Calculated properties

## MgCdSSe(110) surface (space group Pmn2₁, No. 31), slab thickness = 10.8 Å
rev-vdW-DF2 results
ionization energy: 6.18 eV

## Re₂SSe₂Te (space group P-1, No. 2), 2D slab, thickness 1 layer
LAK results
ionization energy: 5.22 eV

## CsRbBr2F2 (space group I4mm), (110) surface, 11.8 Å film
r2SCAN+SOC results
ionization energy: 5.91 eV

## InRhF₆ (space group C2/m, No. 12), 2D slab, 2 monolayers
r2SCAN-L results
ionization energy: 7.25 eV

## LuSbI6 (space group C2), sheet, 2 layers
r2SCAN+D4 results
ionization energy: 6.37 eV

## Y₄N₂STe₂(010) surface (space group C2/m, No. 12), slab thickness = 7.9 Å
HSEsol+SOC results
ionization energy: 4.76 eV

## BiInSb2Te6 (space group Pm), sheet, 2 layers
MGGAC results
remark: doubtful
ionization energy: 5.25 eV

## AgZnPO4 (space group I-4), (100) surface, 7.7 Å film
GGA-PBEsol results
ionization energy: 6.89 eV

## LiSnBr₃ (space group Cmc2₁, No. 36), 2D slab, thickness 1 layer
r2SCAN+rVV10 results
ionization energy: 6.61 eV

## Cu₂HgSiS₃Se(010) surface (space group Cm, No. 8), slab thickness = 3.9 Å
HSE12s+SOC results
ionization energy: 6.44 eV

## CsKPdH₄(100) surface (space group I-4m2, No. 119), slab thickness = 6.1 Å
r2SCAN+D3(BJ)-ATM results
ionization energy: 4.43 eV

## zirconia, (110) thin film, around 7 angstroms thick, outermost oxygen swapped out for selenium
GGA-PBEsol results
ionization energy: 4.62 eV

## TlCuBiCl₆(100) surface (space group C2, No. 5), slab thickness = 13.8 Å
GGA-PBEsol results
ionization energy: 6.42 eV

## CaHgI₂(11-20) surface (space group R-3m, No. 166), slab thickness = 19.7 Å
HSEsol results
ionization energy: 6.08 eV

## In₂Ga₂Se₃Te (space group Pm, No. 6), 2D slab, thickness 1 layer
rVV10 results
remark: doubtful
ionization energy: 6.02 eV

## zinc metasilicate(010) surface (space group Pnc2, No. 30), slab thickness = 3.6 Å
HSE06 results
ionization energy: 7.22 eV

## dicalcium silicate(010) surface (space group C2/c, No. 15), slab thickness = 11.0 Å
HISS results
ionization energy: 8.08 eV

## Ga4AlPSb4 (space group Imm2), (100) surface, 8.5 Å film
r²SCAN results
ionization energy: 4.78 eV

## ScBiSe₃(010) surface (space group P2₁/m, No. 11), slab thickness = 7.9 Å
r²SCAN results
ionization energy: 5.79 eV

## Si₂Te₂I (space group P-1, No. 2), 2D slab, thickness 1 layer
SCAN results
ionization energy: 5.11 eV

## SnPt₃S₈, 2D slab
r²SCAN results
ionization energy: 6.47 eV

## GaMoO₄F(001) surface (space group P4/nmm, No. 129), slab thickness = 8.0 Å
r²SCAN results
ionization energy: 8.33 eV

## USb2O6 (space group C2/m), sheet, 2 layers
PBEsol+D3(BJ)-ATM+SOC results
ionization energy: 5.98 eV

## InGa₃AsSb₃(11-20) surface (space group R3m, No. 160), slab thickness = 10.8 Å
HSE06 results
ionization energy: 4.96 eV